DFT results

ordered Cd0.6Zn0.4S0.4Te0.6 [Imm2], (100)-oriented surface, 6.4 Å thick layer
functional: HSE06
ionization energy: 5.48 eV

Y2Pt3CuGa4 [C222], Lu substituting for Y, 1 in 6
functional: HSE06
remark: doubtful: the cells may differ in a second way, such as a distortion that only some of them made, so their differences needn't come from the stated change
density of states within about 0.4 eV of the Fermi level: 0.402 states/eV per atom

CaCu2Si [P63/mmc]
functional: PET-OMAD-S (machine-learned potential)
lowest optical phonon at the zone centre (negative if imaginary): 55.67 cm⁻¹

RbK2NbO4 [I-42m]
functional: PBEsol
bulk modulus: 31 GPa

CuCd2InS4 [I-42m], (100)-oriented surface, 14.1 Å thick layer
functional: HSE06
calculated band gap: 1.75 eV

Ti2NbC2N [I4mm], neutral carbon interstitial, 30-atom supercell
functional: BEEF-vdW
density of states within about 0.4 eV of the Fermi level: 0.355 states/eV per atom

Ni6AuIn3Sn2 [Pmm2], Ga substituting for Sn (site 1 of 2), 1 in 4
functional: optB88-vdW
density of states within about 0.4 eV of the Fermi level: 0.629 states/eV per atom

Mg7In2Ga2 [C2/m], (100)-oriented surface, 10.3 Å thick layer
functional: PBEsol
remark: doubtful
density of states within about 0.2 eV of the Fermi level: 0.440 states/eV per atom

BaCaF2 [R-3m], (10-10) surface, 3.8 Å film
functional: PBEsol
work function: 2.52 eV

Ag6ZnSn2 [Immm]
functional: PBEsol
density of states within about 0.4 eV of the Fermi level: 0.326 states/eV per atom

Cu5Sn [R32]
functional: r2SCAN+SOC
formation energy: 0.05 eV per atom

Cs2NaVO4 [P21/m], (010)-oriented surface, 9.2 Å thick layer
functional: r2SCAN+D3(BJ)
remark: doubtful: it includes the strain energy of another functional's geometry
surface energy: 0.51 J/m²

Ru3RhAl4 [I4/mmm], (100)-oriented surface, 10.5 Å thick layer
functional: HSE06
work function: 4.82 eV

Ga3BN4 [P-43m]
functional: MACE-MPA-0+D3(BJ) (machine-learned potential)
formation energy: -0.64 eV per atom

CsLiCdTe2 [I-4m2]
functional: mBEEF
hole mass (harmonic mean over directions): 0.574 m_e

CaMg8 [I4/mmm]
functional: optB88-vdW
density of states within about 0.4 eV of the Fermi level: 0.450 states/eV per atom

Ru2B3 [P63/mmc], S substituting for B (6-fold site), 1 in 24
functional: r²SCAN
substitution energy: 2.45 eV

MnCo5Ga4 [P4/mmm], (110)-oriented surface, 8.0 Å thick layer
functional: PBEsol
surface energy: 1.93 J/m²

cubic BaSnO3 [Pm-3m], Ca substituting for Sn, 1 in 8
functional: rev-vdW-DF2
remark: doubtful: the moment doesn't fit the electron count, so bands are partly filled on this k-mesh
net spin moment of the cell: 0.910 μB
largest spin moment on one atom: 0.051 μB

Pt2AuZn6 [C2/m]
functional: PBEsol
lowest optical phonon at the zone centre (negative if imaginary): 50.59 cm⁻¹

Y2CoNi3Ga4 [P-4m2], neutral Ga vacancy (site 1 of 3), 30-atom cell, from the pure elements
functional: PET-OMat-S (machine-learned potential)
formation energy: 1.49 eV

BaRh6Si4 [P-6m2], germanium on the silicon site (9-fold site), 1/12 substitution
functional: r²SCAN
substitution energy: 0.99 eV

Mo3InS3 [P63/m], (0001) surface, 8.8 Å film
functional: r²SCAN
mean distance to the nearest neighbour: 2.491 Å
distance between the film's outermost nuclei: 6.866 Å
shortest distance between two atoms: 2.408 Å

CaCu12 [C2/m], neutral copper-site vacancy (site 1 of 3), 26-atom supercell, Ca-rich conditions
functional: PBEsol
formation energy: 1.14 eV

YHfP2, film with its surfaces parallel to the (11-20) planes, thickness: approx. 8 Å, indexing: ordered cell, substitution: Lu for outermost Y
functional: TASK
density of states within about 0.2 eV of the Fermi level: 0.331 states/eV per atom

LiAgCu16 [C2/m]
functional: r2SCAN+SOC
remark: doubtful: it includes the strain energy of another functional's geometry
formation energy: 0.02 eV per atom

Ga4Ta3NbO16 [C2]
functional: MACE-MPA-0 (machine-learned potential)
bulk modulus: 182 GPa

Ge2Bi2S5 [P-3m1]
functional: TPSS
hole mass (harmonic mean over directions): 0.394 m_e

ZrAu2Ga [Fm-3m], (110)-oriented surface, 4.6 Å thick layer
functional: r²SCAN
density of states within about 0.2 eV of the Fermi level: 0.749 states/eV per atom

ZrRhCuIn [F-43m], (110)-oriented surface, 11.3 Å thick layer
functional: WC
density of states within about 0.2 eV of the Fermi level: 0.683 states/eV per atom

SrIn4Ga3 [P4/mmm], Tl substituting for Ga (5-fold site), 1 in 12
functional: r²SCAN
lattice constant a: 4.980 Å
lattice constant c: 8.219 Å
mean distance from the doped site to its nearest neighbour: 2.644 Å
change in volume per atom: 1.715 %

IrCo2Ni [I-4m2], neutral Ni vacancy, 32-atom cell
functional: r2SCAN+rVV10
density of states within about 0.4 eV of the Fermi level: 0.792 states/eV per atom
spin polarisation near the Fermi level: -46.74 %
net spin moment of the cell: 44.88 μB
largest spin moment on one atom: 2.144 μB